We ran SevenNet-l3i5 (machine-learned potential) on PbCaO2 (100) (space group No. 51) (9.8 Å film) and found that its surface energy is 0.26 J/m².
When the (11-20) surface of NaCrSe2 (space group R-3m) (5.7 Å film) is calculated with DFT-PBE, the mean distance to the nearest neighbour is 2.590 Å, the distance between the film's outermost nuclei is 4.275 Å and the shortest distance between two atoms is 2.431 Å.
We ran DFT-PBE on ordered Sn0.5Si0.5O2 (space group No. 5) and found that its formation energy is -2.02 eV per atom.
When GeZnSnO4 (space group No. 74) is calculated with SevenNet-0 (machine-learned potential), the formation energy is -1.26 eV per atom.